Computed values

bare W(110) surface, surface W atom (bonded to 10 W, and to 2 C of the adsorbate; 0.1 Å above the adsorbate-free surface's top heavy atom; one of 2 alike) beside intact adsorbed PhSH, θ = 0.88 nm⁻²
functional: r2SCAN ΔSCF on r2SCAN+rVV10 geometries
remark: its lab check passed, but had no case like this; at best metastable, as a reacted form is lower
W 4f7/2 core-electron binding energy (CEBE) from EF on a scale anchored to one measured line: 31.21 eV
W 4f7/2 relative binding energy (substrate line set to zero): -0.18 eV
W 4f7/2 CLS in the initial-state approximation, relative to the substrate peak: -0.06 eV
final-state component of the W 4f7/2 CLS (referenced to the substrate line): -0.12 eV